* Y3Pt2AuZn3 (P-62m), (10-10) surface, 18.9 Å film: OFR2 WF 3.27 eV
* PdRh4Ta5 (101) (#123), 5.6 Å film: HSE03 WF 4.21 eV
* ZnTi8Sb2 (001) (#12), 12.7 Å film: HSE06 WF 3.79 eV
* PtCo2, (110) thin film, about 7 Å thick ({100} on the underlying cubic axes), with Rh for the outermost Co: BEEF-vdW WF 5.41 eV
* Cu4RuY5, (110) thin film, about 7 Å thick, with Pd for the outermost Cu: r2SCAN WF 3.40 eV
* Zn3Au2Nb (101) (#123), 8.3 Å film: r2SCAN WF 4.70 eV
* TaHfSSe3 (#6), nanosheet, 2 layers: LDA (remark: doubtful) WF 5.24 eV
* Ba2Pt2Al (R-3m), (11-20) surface, 8.7 Å film: r2SCAN+D3(BJ) WF 2.41 eV
* AgF (10-10) (#194), 7.9 Å film: LDA WF 5.78 eV
* GaAg2Sr2 (100) (#15), 20.0 Å film: HISS WF 2.37 eV
* CaScAu4 (P4/mmm), (101) surface, 13.3 Å film: TM WF 4.25 eV
* hexagonal PdTe (11-20), 10.4 Å film: HSE06 WF 4.75 eV
* NbTi2Sb, (110) thin film, about 10 Å thick (on the ordered crystal's own axes), with Bi for the outermost Sb: HSE06 WF 4.20 eV
* Mg2Tl (P-62m), (10-10) surface, 7.0 Å film: rVV10+SOC WF 3.99 eV
* ordered In0.6Ga0.4Sb (100) (#119), 6.7 Å film: PBEsol (remark: doubtful) WF 4.53 eV
* Y2SiSe (101) (#141), 10.3 Å film: PBEsol WF 3.51 eV
* Sn2CuAuPd, (11-20) thin film, about 9 Å thick (on the ordered crystal's own axes), with Sb for the outermost Sn: HSEsol (remark: doubtful) WF 4.69 eV
* BaCaZnIn (F-43m), (110) surface, 13.9 Å film: PBEsol WF 2.93 eV
* ordered Mg0.8Zn0.2Ag, (110) thin film, about 9 Å thick, with Cd for the outermost Mg: r2SCAN WF 4.45 eV
* Zr5Se4 (I4/m), (110) surface, 21.9 Å film: PBEsol WF 3.51 eV
* Pd6Y2B (0001) (#166), 13.9 Å film: r2SCAN WF 4.31 eV
* Nb5Fe (Cmmm), (100) surface, 6.8 Å film: r2SCAN (remark: doubtful) WF 4.58 eV
* LaNiAu2 (Cmcm), (001) surface, 3.7 Å film: HSE06 (remark: doubtful) WF 4.66 eV
* PtCa2P, (010) thin film, about 9 Å thick (on the ordered crystal's own axes), with Ba for the outermost Ca: r2SCAN WF 2.51 eV